First-principles data

HSE gives Ir substituting for Pt (next to 3 Pd and 9 Pt) in Pt6Pd2Cu [P-6m2] (4.17% Ir) (remark: doubtful) a N(E) within ~0.4 eV of EF of 0.826 states/eV per atom. GGA-PBEsol gives a neutral P vacancy in BaPdP [P-6m2] (24-atom cell) (remark: doubtful) a N(E) within ~0.4 eV of EF of 0.442 states/eV per atom. GGA-PBEsol predicts that Pt replacing Ti in Ti2InN MAX phase (1 in 16) has a N(E) within ~0.4 eV of EF of 0.484 states/eV per atom. r²SCAN gives the neutral W vacancy (site 1 of 2) in W2Ir5Pt [Amm2] (32-atom cell) a N(E) within ~0.4 eV of EF of 0.544 states/eV per atom. mBEEF predicts that SrIr2Si2 [I4/mmm] has a N(E) within ~0.4 eV of EF of 0.263 states/eV per atom. HSEsol gives Ta4GaC3 [P6_3/mmc] a N(E) within ~0.4 eV of EF of 0.254 states/eV per atom. SG4 gives a neutral Sc vacancy (14-fold site) in Sc3RuAg2 [P4/mmm] (24-atom cell) a N(E) within ~0.4 eV of EF of 0.636 states/eV per atom. r2SCAN+SOC predicts that Sc4SeS3 [P6_3/mmc] has a N(E) within ~0.4 eV of EF of 0.455 states/eV per atom.